Pd2LiSn (Fm-3m) by HSE06 → electronic density of states near the Fermi level (within about 0.2 eV) 0.318 states/eV per atom, average band velocity magnitude at EF 10.83 10⁵ m/s
NiYSe (Amm2) by HSE06 → volume 18 Å3/atom
TaW2CN2 (Amm2) by rMS-RPBEl (remark: doubtful: it includes the strain energy of another functional's geometry) → ΔEf -0.2 eV per atom
RhPd2In3 (P4/mmm) by PET-MAD-S 1.6 (machine-learned potential) → volume 17 Å3/atom
magnesium orthotitanate (P-3m1), [1-100], [0001] shear strain component = +1.5% by PBEsol → total (electronic + ionic) dielectric constant 10; vs experiment: unstrained Mg2TiO4 (Fd-3m): static permittivity 14.4 (ceramic, microwave frequency)
La2CF2 (P-3m1) by rVV10 → elastic constant C13 63.33 GPa, elastic constant C33 155.6 GPa, elastic constant C44 47.98 GPa, VRH Poisson's ratio 0.294, longitudinal acoustic velocity (polycrystalline average) 5.205 km s⁻¹, polycrystalline transverse sound velocity 2.810 km s⁻¹
MgHgZnSe3 (Pmm2) by optB88-vdW → theoretical bandgap 0.5 eV
Co9CuPd2 (Immm) by vdW-DF-cx → electronic density of states near the Fermi level (within about 0.4 eV) 1.172 states/eV per atom, degree of spin polarisation around EF -72.35 %, maximum atom-resolved spin moment 1.736 μ_B
Cd3Zn3S2Te4 (Cm) by r2SCAN+D3(BJ) → volume 28 Å3/atom
Rb2Na2MgZn3P4 (Fmm2) by PBEsol → volume 23 Å3/atom
Na4AuIBrCl (P2/m), uniaxial [001] strain of +1.6% by PBEsol → total (electronic + ionic) dielectric constant 8
AgAl2B6 (P6/mmm) by optB86b-vdW → volume 9 Å3/atom
Ni2AuAg (Fm-3m), cell parameters taken from Ni2AuSn by PBEsol → lowest optical phonon frequency at Γ (imaginary shown as negative) 120.7 1/cm
Mg2CdO3 (P-3m1), -1.6% biaxial strain in the (10-10) plane by PBEsol → volume 10 Å3/atom
BaCa3Te4 (Pm-3m) by MACE-MPA-0 (machine-learned potential) → lowest optical phonon frequency at Γ (imaginary shown as negative) 42.92 1/cm
Rb2ThBr2I4 (C2/m), cell parameters taken from Cs2ThBr2I4 by HSE06 → theoretical bandgap 4.2 eV
Au2CuAg2Sn (R3m) by PBEsol → electronic density of states near the Fermi level (within about 0.2 eV) 0.345 states/eV per atom
NbW (Fd-3m) by PBEsol (remark: doubtful: differences from other cells or methods may come from unequal k-meshes, smearings or other settings) → lowest optical phonon frequency at Γ (imaginary shown as negative) 171.5 1/cm
B8 magnesium telluride, +1% biaxial strain parallel to (0001) by AM05 → theoretical bandgap 0.8 eV; vs experiment: unstrained MgTe (phase not stated): band gap 3.5 eV (approximate)
YScInN3 (Imm2), -1% biaxial strain parallel to (001) by r²SCAN → theoretical bandgap 1.6 eV
MgK2ZnF6 (Fm-3m) by GAM → lowest optical phonon frequency at Γ (imaginary shown as negative) 59.20 1/cm, ε∞ (isotropic average) 2.102, mean long-wavelength refractive index 1.450, signed birefringence (nε − nω) 0.000
KSrSCl (R3m) by LDA (remark: doubtful: it includes the strain energy of another functional's geometry) → ΔEf -2.1 eV per atom
In4AlSb5 (I-4m2), +0.75% shear strain between [110] and [001] by HISS → theoretical min. direct gap 1.058 eV, E_strained − E_unstrained 0.213 meV/atom, τ 0.273 GPa
TiCrIr6 (P4/mmm) by LDA → magnetic moment 0.0 μB/atom
Zr4ZnInN2 (P-6m2) by r²SCAN → bulk resistivity at room temperature 74 μΩ-cm
Ti2PtS4Se2 (P3m1) by r2SCAN+D3(BJ) → ΔEf -1.2 eV per atom
BaLaCd2Sn2 (P-3m1) by MACE-MPA-0 (machine-learned potential) (remark: without LO-TO splitting) → ω_max(Γ) 145 1/cm
ScSeF (C2/m), +0.75% biaxial strain parallel to (001) by GW (G0W0 from r2SCAN) → theoretical min. direct gap 3.321 eV
SrCaBi3 (C2/c) by MACE-MPA-0 (machine-learned potential) → B0 37 GPa
SnAlF5 (Immm) by r²SCAN → lowest optical phonon frequency at Γ (imaginary shown as negative) -31.65 1/cm
YGeBi (Cmcm) by PBEsol → volume 25 Å3/atom
Ge3Ga3Sb3Se2S (P31m) by SevenNet-0+D3(BJ) (machine-learned potential) → B0 47 GPa